Calculated properties

Within RPBE//r²SCAN+rVV10, the reaction SiHCl3(g) → SiHCl2* + Cl* (dissociative adsorption) at two bonded surface atoms (bare Si and bare Si) on Si(110) with H termination away from the reaction site (slab model with a 1.25 nm² lateral cell) (remark: not checked against measurements) is found to have a reactant adsorption energy (negative if bound) of 0.22 eV and an energy of the product relative to the separated reactants of -1.28 eV. The reaction O-Hf(C5H5)(NMe2)2* + O3 → O-Hf(C5H5)(NMe2)(NMeCH2-OOOH)* (oxidant's insertion; following O-H* + HfCp(NMe2)3 → O-Hf(C5H5)(NMe2)2* + HNMe2; the grafted Hf is bonded to one O of the surface) on α-cristobalite SiO$_{2}$(101) with 4.9 single Si-OH groups per nm² (slab model with a 1.63 nm² lateral cell) was studied in RPBE//r²SCAN+rVV10 (remark: not checked against measurements; an electron probably moves on adsorption; the surface has already gained unpaired spins), where its reactant adsorption energy (negative if bound) equals -0.03 eV. Within RPBE//r²SCAN+rVV10, the reaction Si3H8(g) → Si2H5* + SiH3* (dissociative adsorption; the two halves go to facing atoms of two dimer rows) at whichever two nearby dimer atoms give the lowest path (bare Ge and bare Ge) on 2×1 reconstruction of the clean Ge(001) surface (slab model with a 2.56 nm² lateral cell) (remark: not checked against measurements) is found to have a reactant adsorption energy (negative if bound) of 0.29 eV, an energy of the product relative to the separated reactants of -0.48 eV and a product energy referenced to the separated reactants, at the energetically preferred site found of -0.94 eV. Within r²SCAN+rVV10, the reaction SiH2Cl2(g) → SiHCl2* + H* (dissociative adsorption) at two bonded surface atoms (bare Ge and bare Ge) on Si(110) with H termination away from the reaction site (slab model with a 1.25 nm² lateral cell) (remark: not checked against measurements) is found to have a reactant adsorption energy (negative if bound) of -0.39 eV and an energy of the product relative to the separated reactants of -1.85 eV. The etch step *Hf + *OH + HI(g) → *Hf-I + H2O(g) (HI turning OH into H2O) on aminated (001) monoclinic HfO$_{2}$ covered by 3.8 bridging NH$_{2}$ and 3.8 bridging OH per square nanometre (periodic surface cell, 1.06 nm² in area) was studied in r²SCAN+rVV10 (remark: not checked against measurements; the surface is metastable, as it has a lower form), where its reactant adsorption energy before reaction (negative means binding) equals -0.32 eV. Within HSE06-D3(BJ)//r²SCAN+rVV10 with a ωB97M-V cluster correction, the etch step (*N)2(*NH)Si(SH) + H2O(g) → (*N)2Si(OH)(SH)···*NH2 (H2O adding across the Si-N back bond (to *NH)) on β-Si$_{3}$N$_{4}$(0001) slab capped with 6.0 NH$_{2}$/nm² and 6.0 NH/nm² (simulation box with 1.50 nm² in-plane area) (remark: not checked against measurements) is found to have an E$_{ads}$ of the reactant (negative if bound) of -0.40 eV and an E(product) − E(separated reactants) of 0.79 eV. The reaction C2H4(g) → C2H4* (addition to dangling bonds; one C atom bonds to the bare site) at a bare Si atom on 4H-SiC(0001) with all other sites capped by H (Si-H at a neighbouring site, 0.98 nm² periodic surface cell) was studied in HSE06-D3(BJ)//r²SCAN+rVV10 (remark: not checked against measurements), where its reactant adsorption energy (negative if bound) equals -0.26 eV and its energy of the product relative to the separated reactants equals -1.17 eV.